DFT results

formula	system	theory	remark	result
N_O defect near the interface between amorphous HfO2 and the amorphous InGaZn4O7 beneath it	0.7 Å into the amorphous HfO2 from interface 2, at a site bonded to 3 Hf	hybrid DFT (HSE06)	one site in one model; a metastable level; includes a wider rearrangement of the stack; not converged with the cell's size; its depth differs with its charge; this method missed its lab check; includes rebonding	E − EV of amorphous InGaZn4O7 for the vertical +2 → +3 transition 0.37 eV; ionic relaxation energy in charge state +3 after a vertical transition from charge state +2 1.79 eV; ΔQ (+3/+2) 46.9 amu^½ Å
oxygen interstitial close to the amorphous Al2O3/amorphous InGaZn4O7 interface	0.1 Å into the amorphous Al2O3 from interface 1, bonded to 2 O at charge +2, bonded to 2 Al + 3 Zn at charge -2	hybrid DFT (HSE06)	one site in one model; a metastable level; the glass itself may hold the carrier; not converged with the cell's size; its depth differs with its charge; this method missed its lab check; includes rebonding	E − EV of amorphous InGaZn4O7 for the vertical +1 → 0 transition 2.26 eV; ionic relaxation energy in charge state 0 after a vertical transition from charge state +1 1.62 eV; ΔQ (+1/0) 21.0 amu^½ Å